monoclinic InAuGeSe<sub>2</sub>S<sub>2</sub> (C2, #5), 1 + 1 superlattice
functional: PBEsol
calculated band-gap energy: 0.64 eV

tetragonal Pb<sub>2</sub>MgCaP<sub>4</sub> (I-4, #82), 3 + 3 superlattice
functional: PBEsol
electron effective mass m*: 0.13 m_e

LaSc3As4 (Cmmm)
functional: MACE-MPA-0 (machine-learned potential)
heat of formation: -1.36 eV/atom

Pb3SnSe4 (C2/m)
functional: SevenNet-0 (machine-learned potential)
heat of formation: -0.54 eV/atom

rhombohedral GaInAu<sub>2</sub>Hf<sub>2</sub> (R3m, #160), 1 + 1 superlattice
functional: PET-MAD-S 1.6 (machine-learned potential)
incompressibility: 125 GPa

rhombohedral CdAgCuAuSc<sub>4</sub> (R-3m, #166), 2 + 2 superlattice
functional: SevenNet-0 (machine-learned potential)
cell volume per atom: 20.0 Å3/atom

Cu₄Ge₂TeSSe₄ (Cm), 1 + 1 superlattice
functional: r²SCAN
heat of formation: -0.26 eV/atom

monoclinic Ni<sub>2</sub>PtCuCo<sub>2</sub>Si<sub>6</sub> (Pm, #6), 1 + 1 superlattice
functional: MS2
calculated band-gap energy: 0.00 eV